Calculated properties

the insertion of AlH into H3Si-OH
functional: CCSD(T) (Psi4, jul-cc-pV(D+d)Z)
insertion barrier ΔE‡: 16.25 kJ/mol

formation of H3Ge–SiCl2–Cl by insertion of SiCl2 into H3Ge–Cl
functional: MP2 (PySCF, basis: jun-cc-pV(Q+d)Z)
insertion barrier ΔE‡: 31.49 kJ/mol

the insertion of SiH(SiH3) into H3Si-OSiH3
functional: CCSD(T) (PySCF, jul-cc-pV(D+d)Z)
insertion barrier ΔE‡: -25.83 kJ/mol

the insertion of Si(NH2)(GeH3) into H3Si-SH
functional: CCSD(T) at the basis limit
insertion barrier ΔE‡: 21.62 kJ/mol
E(products) − E(reactants): -162.90 kJ/mol

insertion of SiCl(OH) into the H3Si–SiH3 bond
functional: MP2 (PySCF, basis: jun-cc-pV(Q+d)Z)
insertion barrier ΔE‡: 94.97 kJ/mol

insertion of AlH into the H3Si–SiH2OH bond
functional: ωB97M-V (Psi4)
insertion barrier ΔE‡: 49.40 kJ/mol

insertion of CF2 into the H3Si–OCH3 bond
functional: CCSD(T) at the basis limit
insertion barrier ΔE‡: 31.48 kJ/mol
E(products) − E(reactants): -135.21 kJ/mol

insertion of Al(OH) into the H3C–SiH3 bond
functional: CCSD(T) at the basis limit
insertion barrier ΔE‡: 176.84 kJ/mol
E(products) − E(reactants): -68.50 kJ/mol
singlet-to-triplet excitation energy of the inserting species: 295.92 kJ/mol

insertion of SiF2 into the H3Si–OH bond
functional: CCSD(T) at the basis limit
insertion barrier ΔE‡: 26.40 kJ/mol
E(products) − E(reactants): -163.70 kJ/mol

insertion of CF2 into the H3Si–NH2 bond
functional: MP2 (PySCF, basis: jun-cc-pV(Q+d)Z)
insertion barrier ΔE‡: 12.03 kJ/mol